{"compound": "amorphous GaZnO_x (Ga/Zn = 2/1)", "system": "Ga atom (bonded to 4 O; 3.59 Å from the defect) at an O vacancy holding one H (charge +1; as H on metal; the missing O was bonded to 2 Ga and 1 Zn; nearest metals Ga at 1.6 Å, Zn at 2.4 Å, Ga at 2.4 Å, Ga at 3.1 Å and Ga at 3.1 Å)", "method": "LAK on r2SCAN geometries", "remark": "such values missed their lab check; a learned potential made the glass", "quadrupole coupling C_Q of ⁷¹Ga [MHz]": 10.8}
{"compound": "amorphous Ga-Zn oxide (Ga:Zn = 5:1)", "system": "Ga atom (with a share of the trapped electrons; neighbours O at 1.84, 1.87 and 1.98 Å; nearest metal Ga at 2.43 Å; 1.54 Å from the defect) at an O vacancy holding one H (charge -1; as H on metal; the missing O was bonded to 3 Ga; nearest metals Ga at 1.5 Å, Ga at 1.5 Å, Ga at 1.8 Å, Ga at 3.3 Å and Ga at 3.5 Å)", "method": "LAK on r2SCAN geometries", "remark": "such values missed their lab check; a learned potential made the glass; metals trap two of the electrons", "quadrupole coupling C_Q of ⁷¹Ga [MHz]": 21.2, "field-gradient asymmetry η": 0.79}
{"compound": "amorphous In-Ga-Zn oxide (In:Ga:Zn = 1:3:2)", "system": "Ga atom (bonded to 4 O at 1.81 to 1.92 Å), defect-free, quenched sample 8", "method": "r2SCAN with semicore states", "remark": "such values missed their lab check; a learned potential made the glass", "quadrupole coupling C_Q of ⁷¹Ga [MHz]": 14.6}
{"compound": "amorphous GaZnO_x (Ga/Zn = 1/1)", "system": "Ga atom (bonded to 4 O; 3.05 Å from the defect) at an O vacancy (charge +2; the missing O was bonded to 4 Zn; nearest metals Zn at 1.8 Å, Zn at 2.1 Å, Zn at 2.4 Å, Zn at 2.5 Å and Ga at 3.0 Å)", "method": "LAK on r2SCAN geometries", "remark": "such values missed their lab check; a learned potential made the glass", "quadrupole coupling C_Q of ⁷¹Ga [MHz]": -10.8}
{"compound": "amorphous InGaO_x (In/Ga = 1/5)", "system": "Ga atom (bonded to 5 O; 2.42 Å from the defect) at interstitial H (charge -1; as a hydroxyl; nearest metals Ga at 2.2 Å, Ga at 2.4 Å, In at 2.7 Å, In at 3.0 Å and Ga at 3.2 Å)", "method": "LAK on r2SCAN geometries", "remark": "such values missed their lab check; a learned potential made the glass; metals trap two of the electrons, and in HSE06 such forms are almost never as stable as charge +1; includes a lasting rearrangement of the glass; the sign means little, as η is near 1", "quadrupole coupling C_Q of ⁷¹Ga [MHz]": 20.1}
{"compound": "amorphous oxide with a metal composition of In:Ga:Zn = 1:1:2", "system": "Ga atom (bonded to 4 O; 3.80 Å from the defect) at an O vacancy with one H 3.4 Å away (charge -1; as H on metal; the missing O was bonded to 1 Ga and 3 Zn; the metals nearest to the vacant site are Zn at 1.5 Å, Ga at 1.6 Å, Zn at 2.8 Å, Zn at 3.3 Å and Zn at 3.4 Å)", "method": "LAK on r2SCAN geometries", "remark": "such values missed their lab check; a learned potential made the glass; metals trap two of the electrons, and in HSE06 such forms are almost never as stable as charge +1", "quadrupole coupling C_Q of ⁷¹Ga [MHz]": 19.9}
{"compound": "amorphous InGaO_x (In/Ga = 1/2)", "system": "Ga atom (with a share of the trapped electrons; neighbours O at 1.86, 1.93 and 2.01 Å; nearest metal Ga at 2.59 Å; 2.78 Å from the defect) at interstitial H (charge -1; as a hydroxyl; nearest metals Ga at 2.5 Å, In at 2.7 Å, Ga at 2.8 Å, Ga at 3.0 Å and In at 3.1 Å)", "method": "HSE06 on r2SCAN geometries", "remark": "such values missed their lab check; a learned potential made the glass; metals trap two of the electrons, and in HSE06 such forms are almost never as stable as charge +1; the sign means little, as η is near 1", "quadrupole coupling C_Q of ⁷¹Ga [MHz]": 25.7, "field-gradient asymmetry η": 0.93}
{"compound": "amorphous In-Ga-Zn oxide (In:Ga:Zn = 1:2:1)", "system": "Ga atom (bonded to 4 O; 3.87 Å from the defect) at an O vacancy holding one H (charge +1; as H on metal; the missing O was bonded to 1 In, 1 Ga and 1 Zn; nearest metals Ga at 1.8 Å, Zn at 2.3 Å, In at 2.6 Å, Ga at 3.2 Å and Zn at 3.3 Å)", "method": "HSE06 on r2SCAN geometries", "remark": "such values missed their lab check; a learned potential made the glass", "quadrupole coupling C_Q of ⁷¹Ga [MHz]": 22.8}
{"compound": "amorphous oxide with a metal composition of In:Ga:Zn = 2:3:1", "system": "Ga atom (bonded to 4 O; 2.50 Å from the defect) at an O vacancy holding two H (charge +2; as one H on metal and a hydroxyl; the missing O was bonded to 1 In and 2 Ga; nearest metals Ga at 1.8 Å, In at 2.2 Å, Ga at 2.5 Å, Ga at 3.4 Å and Ga at 3.8 Å)", "method": "r2SCAN", "remark": "such values missed their lab check; a learned potential made the glass", "quadrupole coupling C_Q of ⁷¹Ga [MHz]": 26.7, "field-gradient asymmetry η": 0.63}
{"compound": "amorphous oxide with a metal composition of In:Ga:Zn = 1:4:1", "system": "Ga atom (neighbours O at 1.85, 1.89, 1.94 and 2.00 Å; H at 1.63 Å; nearest metal Ga at 3.09 Å; 1.63 Å from the defect) at interstitial H (charge -1; as H on metal; nearest metals Ga at 1.6 Å, Zn at 1.8 Å, Ga at 2.8 Å, Ga at 2.9 Å and Ga at 3.0 Å)", "method": "HSE06 on r2SCAN geometries", "remark": "such values missed their lab check; a learned potential made the glass; usually not the lowest form at this charge", "quadrupole coupling C_Q of ⁷¹Ga [MHz]": 22.5, "field-gradient asymmetry η": 0.77}
{"compound": "amorphous In-Ga oxide (In:Ga = 1:1)", "system": "Ga atom (bonded to 4 O; 3.62 Å from the defect) at an O vacancy holding one H (charge +1; as H on metal; the missing O was bonded to 1 In and 2 Ga; nearest metals Ga at 1.6 Å, In at 2.2 Å, Ga at 2.8 Å, In at 3.4 Å and Ga at 3.6 Å)", "method": "HSE06 on r2SCAN geometries", "remark": "such values missed their lab check; a learned potential made the glass; includes a lasting rearrangement of the glass", "quadrupole coupling C_Q of ⁷¹Ga [MHz]": -19.6}
{"compound": "amorphous oxide with a metal composition of In:Ga:Zn = 3:1:1", "system": "Ga atom (bonded to 4 O; 3.51 Å from the defect) at interstitial H (charge -1; as H on metal; nearest metals In at 1.8 Å, In at 1.9 Å, In at 3.1 Å, In at 3.3 Å and Ga at 3.4 Å)", "method": "HSE06 on r2SCAN geometries", "remark": "such values missed their lab check; a learned potential made the glass; usually not the lowest form at this charge", "quadrupole coupling C_Q of ⁷¹Ga [MHz]": 14.1}